First-principles data

r2SCAN meta-GGA gives MgPtZn (space group F-43m) (remark: doubtful) a transverse speed of sound in a polycrystal of 1.572 km/s and an elastic Debye temperature of 200.5 K. HSE06 hybrid DFT predicts that a (11-20)-oriented CoAl surface (space group P3m1) (4.0 Å film) has a net moment of 0.89 μB/atom.